Calculations on Si_Hf–N_i in monoclinic hafnium oxide in P2_1/c (charge -1, at a 4-fold site of O, C1 symmetry, local vibrational mode: the highest of 4, mainly a stretch of O-N) with PBEsol at r2SCAN's lattice (remark: its lab check passed, but had no case like this) yield a harmonic wavenumber of 974 cm-1.
Calculations on the band of the Si-N stretch of NH2 bonded to Si (mixed with the motion of the slab's own bonds; 2 modes per cell) at the reacting site before the step N-H* + SiMe2(NMe2)2 → N-SiMe(NMe2)2* + CH4 on (0001) surface of β-Si3N4 bearing 6.0 NH2 and 6.0 NH per square nanometer (cell covering 1.5 square nanometres) with r2SCAN+rVV10 (remark: such values missed their lab check in r2SCAN+rVV10) yield a harmonic wavenumber (intensity-weighted mean) of 837 cm-1 and a harmonic wavenumber with D in place of H of 795 cm-1.
Calculations on the band of the Si-C stretch of CH3 bonded to Si (mixed with the motion of the slab's own bonds; 9 modes per cell) on CH3-terminated Si(111) (one CH3 per surface Si atom) (cell covering 1.2 square nanometres) with rev-vdW-DF2 yield a harmonic wavenumber (intensity-weighted mean) of 659 cm-1.
With r2SCAN+rVV10, we obtain for the band of the O-H stretch of weakly hydrogen-bonded OH bonded to Si (the higher in wavenumber of 2 such; 4 modes per cell) at the reacting site after the step O-H* + MoOCl4 → O-MoOCl3* + HCl on Q³ α-cristobalite SiO2(101) surface (4.9 SiOH nm⁻²) (cell covering 1.6 square nanometres) (remark: such values missed their lab check in r2SCAN+rVV10; the product may have lower forms) a harmonic wavenumber (intensity-weighted mean) of 3749 cm-1 and a harmonic wavenumber with D in place of H of 2731 cm-1.